Computed values

Sc$_{8}$As$_{3}$PTe$_{3}$ (R-3m, rhombohedral), neutral point defect As$_{Te}$, 30-atom supercell
functional: r2SCAN
average DOS within approximately ±0.4 eV of the Fermi level: 0.525 states/eV per atom

magnesium platinum silicide Mg$_{4}$PtSi$_{2}$ (R-3m, rhombohedral), point defect Zn$_{Pt}$, 1 out of 4
functional: r2SCAN+SOC
average DOS within approximately ±0.4 eV of the Fermi level: 0.295 states/eV per atom

calcium nickel oxide CaNi$_{4}$O$_{8}$ (R-3m, rhombohedral), point defect Sb$_{Ni}$ (site 2 of 2), 1 out of 8
functional: r2SCAN
average DOS within approximately ±0.4 eV of the Fermi level: 0.205 states/eV per atom
spin polarisation of the electronic states near the Fermi level: 20.88 %
total spin moment per cell: 4.993 μB
maximum local spin moment: 1.694 μB

Sc$_{6}$SeS$_{5}$ (C2/m, monoclinic)
functional: BEEF-vdW
average DOS within approximately ±0.4 eV of the Fermi level: 0.547 states/eV per atom

intermetallic TiRu$_{3}$Al$_{2}$ (P4/mmm, tetragonal)
functional: PBEsol
average DOS within approximately ±0.4 eV of the Fermi level: 0.631 states/eV per atom

Hf$_{3}$TiC$_{2}$N$_{2}$ (C2/m, monoclinic), neutral point defect V$_{Hf}$ (site 4 of 4), 48-atom supercell
functional: r2SCAN+SOC
average DOS within approximately ±0.4 eV of the Fermi level: 0.245 states/eV per atom

ε-nickel nitride, point defect C$_{N}$, 1 out of 6
functional: HISS
average DOS within approximately ±0.4 eV of the Fermi level: 0.362 states/eV per atom

hafnium vanadium sulfide Hf$_{3}$VS$_{8}$ (P2/m, monoclinic)
functional: rVV10
average DOS within approximately ±0.4 eV of the Fermi level: 0.301 states/eV per atom
spin polarisation of the electronic states near the Fermi level: 76.39 %
maximum local spin moment: 1.087 μB

chromium germanide Cr$_{3}$Ge (Pm-3n, cubic), point defect As$_{Ge}$, 1 out of 8
functional: PBEsol
average DOS within approximately ±0.4 eV of the Fermi level: 0.764 states/eV per atom

Nb$_{4}$W$_{3}$C$_{3}$N$_{4}$ (P3m1, trigonal)
functional: HSE06
average DOS within approximately ±0.4 eV of the Fermi level: 0.149 states/eV per atom

niobium manganese sulfide NbMn$_{2}$S$_{6}$, point defect O$_{S}$ (next to 1 Mn and 2 Nb) in a sheet, 1 out of 18
functional: HSE06
remark: doubtful: the cell isn't fully relaxed
average DOS within approximately ±0.4 eV of the Fermi level: 0.046 states/eV per atom
spin polarisation of the electronic states near the Fermi level: 29.51 %
total spin moment per cell: 17 μB
maximum local spin moment: 3.853 μB

D019 Ti$_{3}$Sn (P6$_{3}$/mmc, hexagonal), point defect Cd$_{Sn}$, 1 out of 6
functional: HSE06
average DOS within approximately ±0.4 eV of the Fermi level: 0.709 states/eV per atom

gold silver antimonide Au$_{5}$AgSb (P4/mmm, tetragonal)
functional: MS-B86bl
average DOS within approximately ±0.4 eV of the Fermi level: 0.366 states/eV per atom

Ti$_{17}$MoSi$_{6}$C$_{6}$ (Amm2, orthorhombic)
functional: HSE06
average DOS within approximately ±0.4 eV of the Fermi level: 0.422 states/eV per atom

lanthanum manganese gold nitride La$_{2}$MnAuN (P4/mmm, tetragonal), point defect Co$_{Mn}$, 25% Co doping
functional: PBEsol+SOC
remark: doubtful
average DOS within approximately ±0.4 eV of the Fermi level: 0.882 states/eV per atom
total spin moment per cell: 5.595 μB
maximum local spin moment: 2.848 μB
magnitude of the largest atomic orbital magnetic moment: 0.055 μB

barium niobium oxide BaNb$_{7}$O$_{9}$ (P4/mmm, tetragonal), point defect Zn$_{Nb}$ (site 3 of 3), 1 out of 14
functional: BEEF-vdW
average DOS within approximately ±0.4 eV of the Fermi level: 0.311 states/eV per atom

titanium monosilicide (Cmmm, orthorhombic)
functional: HSE06
average DOS within approximately ±0.4 eV of the Fermi level: 0.408 states/eV per atom

Ge$_{7}$Si$_{4}$C (Cm, monoclinic)
functional: HSE12s
average DOS within approximately ±0.4 eV of the Fermi level: 0.041 states/eV per atom

Zr3GaN2 (P63/mmc), Pb substituting for Ga, 1 in 6
functional: HSE06
average DOS within approximately ±0.4 eV of the Fermi level: 0.326 states/eV per atom

intermetallic PdCuZnAl (P4mm, tetragonal), point defect In$_{Zn}$, 1 out of 8
functional: rev-vdW-DF2
average DOS within approximately ±0.4 eV of the Fermi level: 0.279 states/eV per atom

SnGe (P-4m2), neutral Ge vacancy (next to 4 Sn), 32-atom cell
functional: r2SCAN
average DOS within approximately ±0.4 eV of the Fermi level: 0.207 states/eV per atom

lead dioxide (Pnma, orthorhombic), point defect Te$_{Pb}$, 1 out of 8
functional: TPSS
average DOS within approximately ±0.4 eV of the Fermi level: 0.126 states/eV per atom

Hf3Co2Cu3 (P31m)
functional: r2SCAN+rVV10
average DOS within approximately ±0.4 eV of the Fermi level: 0.716 states/eV per atom

intermetallic TiNi$_{2}$Cu (P4/mmm, tetragonal), neutral point defect Cu$_{Ni}$, 32-atom supercell
functional: PBEsol
average DOS within approximately ±0.4 eV of the Fermi level: 0.572 states/eV per atom

Pd9AuSn2 (P4/mmm), neutral Sn-on-Pd antisite (site 1 of 4), 24-atom cell
functional: r2SCAN
average DOS within approximately ±0.4 eV of the Fermi level: 0.485 states/eV per atom

lanthanum gold bromide La$_{4}$AuBr$_{5}$ (C2/m, monoclinic), point defect I$_{Br}$ (site 2 of 3), 1 out of 15
functional: PBEsol
remark: doubtful: it relaxed to a cell whose proportions differ from the given one's by over 8%
average DOS within approximately ±0.4 eV of the Fermi level: 0.635 states/eV per atom

HfNiZn11 (P-1), neutral C interstitial, 26-atom cell
functional: r2SCAN
average DOS within approximately ±0.4 eV of the Fermi level: 0.264 states/eV per atom

purple plague (AuAl$_{2}$), point defect Mg$_{Al}$, 12.5% Mg doping
functional: HSE06
remark: doubtful
average DOS within approximately ±0.4 eV of the Fermi level: 0.334 states/eV per atom

Hf6FeSe2 (P31m), neutral Hf vacancy (14-fold site), 27-atom cell
functional: HSE06
average DOS within approximately ±0.4 eV of the Fermi level: 0.466 states/eV per atom

Sr$_{2}$CuO$_{2}$ClI (I4mm, tetragonal), neutral point defect V$_{I}$, 35-atom supercell
functional: MGGAC
average DOS within approximately ±0.4 eV of the Fermi level: 0.102 states/eV per atom

zirconium tantalum carbide ZrTa$_{4}$C$_{3}$ (P6$_{3}$/mmc, hexagonal), point defect Hf$_{Zr}$, 25% Hf doping
functional: r2SCAN-L
average DOS within approximately ±0.4 eV of the Fermi level: 0.509 states/eV per atom

intermetallic PdAu$_{9}$Ag$_{2}$ (P4/mmm, tetragonal), neutral point defect V$_{Ag}$, 24-atom supercell
functional: HSEsol
average DOS within approximately ±0.4 eV of the Fermi level: 0.253 states/eV per atom